First-principles data

DFT (PBEsol) run on ScZr2In3 in Cmmm, (100) surface, 8.8 Å film finished: density of states N(E) averaged over approximately EF ± 0.2 eV = 0.918 states/eV per atom
r2SCAN meta-GGA run on V7Sn(100) surface in I4/mmm, No. 139, 10.6 Å thick finished: density of states N(E) averaged over approximately EF ± 0.2 eV = 1.290 states/eV per atom